First-principles data

When gaseous MoO2Cl2⁺ (doublet, cation of: dichlorodioxomolybdenum) is calculated with ωB97X-D3(BJ), the maximum Hirshfeld atomic spin population for O is 0.89 and the Hirshfeld spin population ρ_spin of each Cl is -0.01.
When gaseous TaO2Cl⁺ (doublet, cation of: chlorodioxotantalum) is calculated with ωB97X-D3(BJ), the maximum Hirshfeld atomic spin population for O is 0.85 and the Cl Hirshfeld spin population is 0.00.
We ran ωB97X-D3(BJ) on gaseous NbO2F⁺ (doublet, cation of: fluorodioxoniobium) and found that its maximum Hirshfeld atomic spin population for O is 0.89 and its F Hirshfeld spin population is -0.01.